Calculated properties

crystal	space group	theory	result
ZrAuZn11	C2/m	r²SCAN	shortest Zn–Zn distance 2.50 Å; nearest-neighbour Au–Zn distance 2.59 Å; nearest-neighbour Zr–Zn distance 3.06 Å
Sr2Zn3GaSn4	P-4m2	r²SCAN	real permittivity ε′ at 633 nm 6.0; ε″(633 nm) 25
Fr3Ru2O8	R-3m	r²SCAN	bare plasma frequency ω_pl 0.42 eV; √⟨v_F²⟩ 0.45 ×10⁵ m/s; ρ_0λ product 137 ×10⁻¹⁶ Ω m²; smallest principal plasma frequency 0.39 eV; ω_p,max 0.46 eV; resistivity × MFP along the best axis 116 ×10⁻¹⁶ Ω m²
Li7Yb2CuN4	Imm2	r²SCAN	heat of formation -0.62 eV/atom
C24H38Br2NiO2P2	P-1	r²SCAN+rVV10	first-order pressure coefficient of the electronic gap 59.0 meV/GPa; computed band-gap deformation potential dE_g/d ln V -0.67 eV; computed slope of the minimum direct gap vs. ln(V/V_0) -0.67 eV; bulk modulus B 11.4 GPa
Co3Rh2Pt2	C2/m	r²SCAN	Co 3d PDOS at E_F (states/eV/Co atom) 1.01; Rh 4d PDOS at E_F (states/eV/Rh atom) 1.05; Pt 5d PDOS at E_F (states/eV/Pt atom) 0.48
CaSc4O6	Cmcm	r²SCAN	ratio of absorption cross-section to particle volume for a small sphere suspended in water at wavelengths of 400 to 700 nm 27 μm²/μm³; ratio of absorption cross-section to particle volume for a small sphere suspended in water at wavelengths of 700 to 1350 nm 23 μm²/μm³
La2AgSn	P4/mmm	r²SCAN	average Bader charge of La 1.30 e; average Bader charge of Ag -1.07 e; average Bader charge of Sn -1.52 e
Ti5C4N	Immm	r²SCAN	real permittivity ε′ at 633 nm 11; ε″(633 nm) 15
BaMgPt	P4/nmm	r²SCAN	stiffness coefficient c11 72.3 GPa; stiffness coefficient c12 23.4 GPa; stiffness coefficient c13 27.2 GPa; stiffness coefficient c33 29.3 GPa; stiffness coefficient c44 20.1 GPa; stiffness coefficient c66 21.0 GPa
CsInSn2F8	P-1	r²SCAN	n-type DOS effective mass 1.1 m0; N_c at 300 K 2.8e+19 cm^-3; ΔE to next CB 0.97 eV; effective hole mass 3.1 m0; DOS effective mass m*_DOS (holes) 6.1 m0; N_v at 300 K 3.8e+20 cm^-3
KTlRuCl6	C2	r²SCAN+rVV10	heat of formation -1.21 eV/atom